Simulation summary

HSE06-D3(BJ)//r2SCAN+rVV10 gives the reaction O-H* + Si(OMe)4 → O-Si(OMe)3* + MeOH (first ligand exchange) on OH-terminated α-cristobalite SiO2(101) with 4.9 OH nm⁻² as single silanols (1.63 nm² supercell) a calculated HOMO–LUMO gap of the thin slab before reaction (including surface states) of 7.75 eV, an E_HOMO (slab, vs. vacuum, before reaction) of -9.20 eV, a pre-reaction slab LUMO (vs. vacuum) of -1.44 eV, a calculated energy gap of the thin slab including surface states at the reaction's saddle point of 7.17 eV, a calculated thin-slab band gap including surface states after the reaction and removal of any gaseous product of 7.27 eV and an E_HOMO (slab, vs. vacuum, after reaction, any gas product removed) of -8.18 eV.
DD-r2SCAN predicts that the Ru(Ti) defect in rutile titanium dioxide (space group P42/mnm) (μ_tot(q = +1) = 3 μB, μ_tot(q = 0) = 2 μB, q = +1 in a metastable atomic configuration) (remark: depends on the cell's size; the host also self-traps holes; such values missed their lab check) has a PL FWHM (0 K, hole capture, initial charge 0) of 0.50 eV.